Calculated properties

## KTcBr3 (space group C2/m)
r2SCAN+rVV10 results
NN Tc–Tc separation: 2.11 angstrom
NN Tc–Br separation: 2.53 angstrom
NN K–Br separation: 3.29 angstrom

## DyPrLi2O2Se2 (space group P4mm)
r²SCAN results
NN Dy–O separation: 2.24 angstrom
NN Pr–O separation: 2.35 angstrom
NN Li–Se separation: 2.52 angstrom